{"compound": "a free-standing (-111) film of 5 cation layers cut from monoclinic (P21/c) Hf0.5Zr0.5O2", "system": "Hf and Zr in alternate planes, with 5 H2O taken up on each face per 44 Å² cell", "method": "one-shot HSE06 on r²SCAN+rVV10 orbitals and geometries", "remark": "not checked against measurements; some molecules are loosely bound and turn easily; sensitive to the arrangement of H; the k-mesh can miss a band edge", "EA (bulk band edge, higher-vacuum-level surface) [eV]": 1.22, "electron affinity χ of the lower-E_vac face, referenced to the bulk conduction band minimum [eV]": 1.13}
{"compound": "M-phase (P21/c) ZrO2 (-111) film with 5 layers of metal ions and vacuum on both sides", "system": "adsorbate density 1 NH3/44 Å² on each face", "method": "r²SCAN+rVV10", "remark": "not checked against measurements; sensitive to the arrangement of H; the k-mesh can miss a band edge", "depth of the bulk conduction band minimum below the mean vacuum level of the two faces [eV]": 1.54}
{"compound": "T-phase (P42/nmc) HfO2 (112) film with 8 layers of metal ions and vacuum on both sides", "system": "1 oxygen per 36 Å² of each face exchanged for 2 chlorine apiece, indices for lattice parameters 3.6, 3.6 and 5.2 Å", "method": "r²SCAN+rVV10", "remark": "not checked against measurements; it may have no barrier to the lower form; only metastable; the k-mesh can miss a band edge", "depth of the bulk conduction band minimum below the mean vacuum level of the two faces [eV]": 4.38}